First-principles data

[r²SCAN+rVV10] bare monoclinic HfO2(-111), reaction GaEt3 → GaEt2* + Et* (dissociative adsorption), 1.31 nm² cell: d_Ga-O (new bond, final state) = 1.90 Å, d_C-Hf (new bond, final state) = 2.32 Å